Computed values

With r²SCAN, we obtain for RbTe2O6 (space group C2/m) a rigidity modulus of 59 GPa and a modulus of elasticity in tension of 144 GPa.
With r2SCAN+rVV10, we obtain for CsDyCdSe3 (space group Cmcm) a rigidity modulus of 18 GPa and a modulus of elasticity in tension of 45 GPa.
With r2SCAN, for the best-conducting or the mean polarisation, we obtain for the lithium barium iron arsenide Li2Ba3Fe4As6 (space group Fmmm) (wavelength: 5000, thickness: 10) a threshold energy for interband transitions to give ε″ = 1 (most conductive or averaged polarisation) of 0.44 eV.
Calculations on CaPbLuTaO6 (space group P21) with r²SCAN yield a crystal density of 8.65 g/cm^3, an E_compound − E_competing phases of 18 meV per atom and a cohesive energy of 6.45 eV per atom.
Calculations on Pb2Y3SbTe8 (space group C2/m) with r2SCAN+rVV10 yield a crystal density of 6.09 g/cm^3, an E_compound − E_competing phases of 42 meV per atom and a cohesive energy of 4.01 eV per atom.
With r2SCAN, quasi-harmonic to first order, we obtain for LaSbSiO6 (space group P-31c) a direction-averaged linear expansion coefficient α_L(300 K) computed with the r2SCAN functional of 3.7 ppm/°C, a mean α_L (r²SCAN, 300–1000 K) of 5.0 ppm/°C, a r2SCAN Grüneisen parameter γ at room temperature of 0.77 and an α_V B_T (300 K, r²SCAN) of 1.77 MPa/K.
With r²SCAN, we obtain for the gadolinium titanium oxide GdTiO3 (space group Pnma) an E_form of -3.49 eV per atom.
With r2SCAN+rVV10, we obtain for the lead magnesium selenide Pb4MgSe5 (space group I4) a crystal density of 7.53 g/cm^3, an E_compound − E_competing phases of 32 meV per atom and a cohesive energy of 3.56 eV per atom.
With strained cells' stresses (r2SCAN+rVV10), we obtain for ordered CdSb0.5As0.5 (space group Pca21) (temperature: 600, bands: hse06, carriers: holes, doping: 19) a longitudinal modulus used as AMSET input of 87 GPa.
With AMSET without the carriers' screening of phonons (r2SCAN's bands fitted to HSE06's, with spin-orbit coupling), we obtain for Ba2ZrTe2Se2 (space group Pbam) (temperature: 900, bands: hse06, carriers: electrons, doping: 19) an n-type carrier mobility at 900 K computed with AMSET of 4 cm² V⁻¹ s⁻¹, an electron mobility μ_e at 900 K along the second-highest-mobility axis (AMSET) of 1 cm² V⁻¹ s⁻¹, a ratio of POP to total scattering rate for electrons in the pristine crystal at T = 900 K of 97 %, an inverse electron lifetime due to polar phonons in the impurity-free crystal at 900 K of 631.4 per ps, an AMSET-calculated mobility at 900 K for an electron concentration of 10¹⁹ cm⁻³ of 4 cm² V⁻¹ s⁻¹ and an AMSET n-type conductivity at 900 K for n = 10¹⁹ cm⁻³ of 7 S/cm.
With r²SCAN, we obtain for FeZn (space group P4/mmm) an average volume per atom of 12.5 Å³ per atom.
With HSE06+D3, we obtain for BiOF2 (space group P-1) a net magnetization of 0.00 Bohr magnetons per atom.
Calculations on CuAsS2 (space group R-3) with HSE yield a calculated E_g^dir of 1.77 eV.
With r²SCAN, we obtain for the actinium aluminum sulfide AcAlS3 (space group Pnma) a rigidity modulus of 44 GPa and a modulus of elasticity in tension of 111 GPa.
Calculations on a (010)-oriented surface of barium lead titanium oxide Ba2PbTiO6 (space group Amm2) with r²SCAN (remark: may be polar) yield a γ_surf of 1.23 J/m^2.
With r²SCAN, we obtain for the (31-1) surface of SrLa4Pb2GeBi (space group C2/m) a γ_surf of 0.85 J/m^2.
Calculations on the rubidium potassium mercury germanide RbKHgGe (space group Ama2) with HSE yield a calculated E_g^dir of 0.68 eV.
With the Boltzmann equation for a metal (on r2SCAN's electron-phonon coupling, with PBEsol's spin-orbit correction), we obtain for Sc3HfN4 (space group Pm-3m) (spin-orbit: if heavy) a phonon contribution to the electrical resistivity at room temperature at the r2SCAN level, with any spin-orbit coupling (SOC) correction included of 11.31 μΩ cm, a lowest principal value of ρ_e-ph at room temperature from r2SCAN with any correction for spin-orbit interaction of 11.31 μΩ cm, a resistivity anisotropy ρ_max/ρ_min (r2SCAN, with any spin-orbit correction) of 1.00, an electron mean free path λ at room temperature (r2SCAN, with any SOC correction) of 16.4 nm, a r2SCAN Drude scattering time τ of electrons at room temperature, including any SOC correction of 16.9 fs and a line resistivity at 8 nm linewidth and 300 K (square cross-section, r2SCAN with any spin-orbit coupling correction) of 25.4 μΩ cm.
With r²SCAN, we obtain for a (10-2)-oriented surface of magnesium iron arsenide MgFe2As2 (space group P2/c) an E_vac − E_F of 4.35 eV.
With r²SCAN, we obtain for Sc3NiH4 (space group P4/mmm) a rigidity modulus of 56 GPa and a modulus of elasticity in tension of 143 GPa.
Calculations on trititanium pentoxide (space group Cc) with r2SCAN+U yield a maximum on-site magnetic moment of 0.66 μ_B, a μ_0M of 0.00 T and an energy of the lowest non-ferromagnetic order relative to the ferromagnetic state of -2 meV per magnetic atom.
With r²SCAN, we obtain for Zr4Tc (space group I4/m) (spin-orbit: if heavy) an α²F-weighted log-average phonon energy from r2SCAN, including any correction for SOC of 14.7 meV, a clean-limit λ_L (r2SCAN, SOC-corrected where applicable) of 64 nm, an intrinsic coherence length ξ_0 of 66 nm, a superconducting gap variation across the Fermi surface (r2SCAN, SOC-corrected where applicable) of 36 % and a product λ⟨ω²⟩ of EPC constant and mean square phonon frequency in r2SCAN, with any SOC correction of 189 meV².
Calculations on the hafnium tantalum carbide Hf4Ta2C5 (space group R-3m) with r2SCAN+D4 yield a crystal density of 13.40 g/cm^3, an E_compound − E_competing phases of 6 meV per atom and a DOS at E_F of 0.19 per eV per atom.
With r²SCAN, we obtain for ZrCuSiAs-type LaMnAsO a net magnetization of 0.00 Bohr magnetons per atom.
With r2SCAN+rVV10, we obtain for the strontium zinc antimonide SrZn2Sb2 (space group P-3m1) an E_form of -0.59 eV per atom.
Calculations on a (105)-oriented surface of hafnium niobium oxide HfNb12O29 (space group I-4m2) with r²SCAN yield a γ_surf of 0.93 J/m^2.
With r²SCAN, we obtain for the terbium iron carbide Tb2Fe17C (space group C2/m) an E_form of -0.02 eV per atom.
With r²SCAN, we obtain for Sc3Zn2AlB12 (space group P6/mmm) an average volume per atom of 9.4 Å³ per atom.
With TASK, we obtain for Ag2Zn2GeSiTe6 (space group P21) a calculated E_g^dir − E_g (TASK) of 0.03 eV.
Calculations on W2Mo2P3Te2 (space group R3m) with r2SCAN+D4 yield an E_form of -0.42 eV per atom.
With r²SCAN, we obtain for lithium monosilicide (space group I41/a) a net magnetization of 0.00 Bohr magnetons per atom.
With r²SCAN, we obtain for tellurium diiodide (space group P42/mnm) a calculated E_g^dir of 1.03 eV.